Simulation summary

Calculations on CF3COOH on TiN(111) with θ(O) = 1 ML in the next N lattice positions and θ(H) = 1/3 ML on top of the O (coverage 1.08 × 10¹⁴ cm⁻², molecular state) with vdW-DF2 (remark: not checked against measurements; an idealized termination) yield an E_ads (negative for stable adsorption) of -0.87 eV.
Calculations on Hacac adsorbed on Ru/Si-terminated CsCl-type RuSi(110) (Hacac: acetylacetone (enol)) with r²SCAN+rVV10//rev-vdW-DF2 (remark: the same calculation in rev-vdW-DF2 missed its lab check) yield an adsorption energy (negative values indicate binding) of -0.94 eV and a formation energy taking CH4(g), H2O(g) and H2(g) as reference states of 5.08 eV.
Calculations on NiCp2 adsorbed on amorphous Al2O3 with 7.2 OH per nm² (coverage 0.90 × 10¹⁴ cm⁻², molecular state) with HSE06-D3//r²SCAN+rVV10 (remark: not checked against measurements; one small patch, and a learned potential made the glass; the surface is metastable, as it has a lower form) yield an E_ads (negative for stable adsorption) of -0.94 eV.
Calculations on HexSH adsorbed on dried amorphous SiO2, with strained, exposed Si and 1.4 free OH per nm² (coverage 0.69 per nm², intact) with HSE06-D3//r²SCAN+rVV10 (remark: the same calculation in r2SCAN+rVV10 missed its lab check; one small patch, and a learned potential made the glass; the surface is metastable, as it has a lower form) yield an E_ads (negative for stable adsorption) of -1.37 eV.